First-principles data

According to HSE06, the neutral V(Sc) defect (next to 6 Hf and 6 Sc) in Sc7Hf2 (No. 162) (supercell of 27 atoms, under scandium-rich conditions) (remark: doubtful: it includes the strain energy of another functional's geometry) has a formation energy of 2.48 eV.

According to PBEsol, Fe2P2O7 (No. 12) has a formation energy of -1.82 eV/atom.

At the r2SCAN level, the (100) surface of Pd2TeSe2S (P21) (18.3 Å film) shows a work function of 4.46 eV.

According to PBEsol, Pb4SnS4Te (11-20) (No. 160) (8.5 Å slab) has an ionization potential of 4.42 eV.